Simulation summary

the reaction WCl5* → WCl4* + Cl* on Si-terminated tetragonal WSi2(112) precovered with 6.4 Cl per nm², 1.24 nm² cell / rev-vdW-DF2 (remark: the layer has a lower arrangement that the search missed; the saddle has no imaginary mode on a rigid slab; the surface itself rearranges; the layer rearranges into a lower form than its reference; may include a further rebuilding of the surface) / r(W···Cl) of the scissile bond in the transition structure 3.26 angstrom / total net Bader charge of the adsorbed species in the TS geometry -1.08 e / ΔE_ZPE‡ for the forward reaction 0.01 eV